DFT results

Crystal; Space group; Theory; Remark; Result; experiment
C₁₈H₁₆N₁₄O₂Zn; P1̄; r2SCAN and r2SCAN+rVV10; -; "high-frequency dielectric constant ε_∞ 3.16; ε_0 − ε_∞ 1.06; optical index n 1.78; birefringence magnitude 0.528; sub-bandgap reflectance 0.078; electronic polarizability α_e 46.6 Å³ per formula unit"; -
AgO₂Yb; R3̄m; HSE; -; "high-frequency dielectric constant ε_∞ 4.34; optical index n 2.08; birefringence magnitude 0.069; sub-bandgap reflectance 0.124; electronic polarizability α_e 7.95 Å³ per formula unit"; -
As2S3O12; P21/c; HSE; -; "high-frequency dielectric constant ε_∞ 2.77; optical index n 1.66; birefringence magnitude 0.103; sub-bandgap reflectance 0.062; electronic polarizability α_e 20.5 Å³ per formula unit"; -
Ca3In2Si3O12; Ia-3d; r²SCAN; -; "high-frequency dielectric constant ε_∞ 3.23; ε_0 − ε_∞ 6.32; optical index n 1.80; birefringence magnitude 0.000; sub-bandgap reflectance 0.081; electronic polarizability α_e 23.9 Å³ per formula unit"; refractive index 1.775 (at 589 nm)
LaBi2TaO7; Imma; r²SCAN; has imaginary modes; "high-frequency dielectric constant ε_∞ 5.83; optical index n 2.42; birefringence magnitude 0.060; sub-bandgap reflectance 0.172; electronic polarizability α_e 24.3 Å³ per formula unit; highest polar LO phonon frequency 700 cm^-1"; -
CsN₉Sr; C2/c; HSE; -; "high-frequency dielectric constant ε_∞ 2.76; optical index n 1.66; birefringence magnitude 0.327; sub-bandgap reflectance 0.062; electronic polarizability α_e 16.1 Å³ per formula unit"; -
Cr₂O₄Si; Fddd; HSE; -; "high-frequency dielectric constant ε_∞ 3.76; optical index n 1.94; birefringence magnitude 0.112; sub-bandgap reflectance 0.102; electronic polarizability α_e 8.81 Å³ per formula unit"; -
FHMgO; Pnma; HSE; -; "high-frequency dielectric constant ε_∞ 2.19; optical index n 1.48; birefringence magnitude 0.007; sub-bandgap reflectance 0.037; electronic polarizability α_e 2.44 Å³ per formula unit"; -
IrMgO₆Zn₂; R3; r2SCAN and HSE06; -; "high-frequency dielectric constant ε_∞ 6.85; ε_0 − ε_∞ 16.3; optical index n 2.62; birefringence magnitude 0.114; sub-bandgap reflectance 0.200; electronic polarizability α_e 16.5 Å³ per formula unit"; -
Bi2Sn2Se5; P-3m1; r2SCAN and r2SCAN+rVV10; -; "high-frequency dielectric constant ε_∞ 21.8; ε_0 − ε_∞ 143; optical index n 4.67; birefringence magnitude 0.881; sub-bandgap reflectance 0.419; electronic polarizability α_e 52.8 Å³ per formula unit"; -
K₆O₇Si₂; P2₁/c; HSE; -; "high-frequency dielectric constant ε_∞ 2.38; optical index n 1.54; birefringence magnitude 0.005; sub-bandgap reflectance 0.045; electronic polarizability α_e 19.1 Å³ per formula unit"; -
ZnIr2Se4; Fd-3m; r²SCAN; -; "high-frequency dielectric constant ε_∞ 12.5; ε_0 − ε_∞ 1.11; optical index n 3.53; birefringence magnitude 0.000; sub-bandgap reflectance 0.312; electronic polarizability α_e 27.4 Å³ per formula unit"; -
F₆GeSn; Fm3̄m; HSE; -; "high-frequency dielectric constant ε_∞ 2.24; optical index n 1.50; birefringence magnitude 0.000; sub-bandgap reflectance 0.040; electronic polarizability α_e 10.3 Å³ per formula unit"; -
InGaS3; Cmc21; r2SCAN and r2SCAN+rVV10; -; "high-frequency dielectric constant ε_∞ 5.96; ε_0 − ε_∞ 4.42; optical index n 2.44; birefringence magnitude 0.295; sub-bandgap reflectance 0.175; electronic polarizability α_e 16.6 Å³ per formula unit"; -
AuS₂SeSnY; Cmcm; r2SCAN and r2SCAN+rVV10; has imaginary modes; "high-frequency dielectric constant ε_∞ 10.5; optical index n 3.24; birefringence magnitude 0.048; sub-bandgap reflectance 0.279; electronic polarizability α_e 27.0 Å³ per formula unit; highest polar LO phonon frequency 340 cm^-1"; -
SrV3O7; Pmmn; HSE; -; "high-frequency dielectric constant ε_∞ 3.50; optical index n 1.87; birefringence magnitude 0.036; sub-bandgap reflectance 0.092; electronic polarizability α_e 16.2 Å³ per formula unit"; -
GeSiSn₂; I4̄2d; r²SCAN; -; "high-frequency dielectric constant ε_∞ 17.8; ε_0 − ε_∞ 0.36; optical index n 4.22; birefringence magnitude 0.001; sub-bandgap reflectance 0.380; electronic polarizability α_e 22.7 Å³ per formula unit"; -
GaMoO₆Zr; P4₂nm; r2SCAN+U and HSE06; -; "high-frequency dielectric constant ε_∞ 5.19; ε_0 − ε_∞ 110; optical index n 2.28; birefringence magnitude 0.108; sub-bandgap reflectance 0.152; electronic polarizability α_e 14.2 Å³ per formula unit"; -
Na₆P₄O₁₀·4H₂O; P1̄; r²SCAN; -; "high-frequency dielectric constant ε_∞ 2.43; ε_0 − ε_∞ 3.75; optical index n 1.56; birefringence magnitude 0.100; sub-bandgap reflectance 0.048; electronic polarizability α_e 27.7 Å³ per formula unit"; -
SSe₂; P1; r2SCAN and r2SCAN+rVV10; -; "high-frequency dielectric constant ε_∞ 5.99; ε_0 − ε_∞ 0.07; optical index n 2.45; birefringence magnitude 0.793; sub-bandgap reflectance 0.176; electronic polarizability α_e 13.1 Å³ per formula unit"; -
CrDyO₆Te; P3̄1c; HSE; -; "high-frequency dielectric constant ε_∞ 3.81; optical index n 1.95; birefringence magnitude 0.152; sub-bandgap reflectance 0.104; electronic polarizability α_e 12.7 Å³ per formula unit"; -
Al₂C₃N₆; R3̄c; HSE; -; "high-frequency dielectric constant ε_∞ 3.50; optical index n 1.87; birefringence magnitude 0.539; sub-bandgap reflectance 0.092; electronic polarizability α_e 12.7 Å³ per formula unit"; -
La₃Mn₂O₁₄Sb₃; R3̄m; r2SCAN+U and HSE06; has imaginary modes; "high-frequency dielectric constant ε_∞ 3.96; optical index n 1.99; birefringence magnitude 0.004; sub-bandgap reflectance 0.110; electronic polarizability α_e 34.9 Å³ per formula unit; highest polar LO phonon frequency 723 cm^-1"; -
KS₂Sb; C2/c; HSE; -; "high-frequency dielectric constant ε_∞ 5.13; optical index n 2.27; birefringence magnitude 0.692; sub-bandgap reflectance 0.150; electronic polarizability α_e 15.9 Å³ per formula unit"; -
MnO₇SnSr₃; I4mm; r2SCAN+U and PBEsol+U; has imaginary modes; "high-frequency dielectric constant ε_∞ 6.28; optical index n 2.51; birefringence magnitude 0.396; sub-bandgap reflectance 0.184; electronic polarizability α_e 24.1 Å³ per formula unit; highest polar LO phonon frequency 853 cm^-1"; -
Ga₂O₁₂Se₃; R3̄; r²SCAN; -; "high-frequency dielectric constant ε_∞ 3.00; ε_0 − ε_∞ 4.42; optical index n 1.73; birefringence magnitude 0.010; sub-bandgap reflectance 0.072; electronic polarizability α_e 22.1 Å³ per formula unit"; -
AlInO₃; P6₃/mmc; HSE; -; "high-frequency dielectric constant ε_∞ 3.50; optical index n 1.87; birefringence magnitude 0.066; sub-bandgap reflectance 0.092; electronic polarizability α_e 5.89 Å³ per formula unit"; -
CaFe₂O₁₂Si₄; C2; HSE; -; "high-frequency dielectric constant ε_∞ 3.21; optical index n 1.79; birefringence magnitude 0.037; sub-bandgap reflectance 0.080; electronic polarizability α_e 21.8 Å³ per formula unit"; -
Er₂O₇V₂; Fd3̄m; HSE; -; "high-frequency dielectric constant ε_∞ 5.50; optical index n 2.35; birefringence magnitude 0.000; sub-bandgap reflectance 0.162; electronic polarizability α_e 17.6 Å³ per formula unit"; -
C₂H₃KN₈O₂; P1̄; HSE; -; "high-frequency dielectric constant ε_∞ 2.79; optical index n 1.67; birefringence magnitude 0.465; sub-bandgap reflectance 0.063; electronic polarizability α_e 15.1 Å³ per formula unit"; -
orthorhombic Ag₂CrO₄; -; r²SCAN; -; "high-frequency dielectric constant ε_∞ 6.24; ε_0 − ε_∞ 5.40; optical index n 2.50; birefringence magnitude 0.111; sub-bandgap reflectance 0.183; electronic polarizability α_e 14.6 Å³ per formula unit"; -
TlAlF4; C2/c; HSE; -; "high-frequency dielectric constant ε_∞ 2.69; optical index n 1.64; birefringence magnitude 0.108; sub-bandgap reflectance 0.059; electronic polarizability α_e 7.04 Å³ per formula unit"; -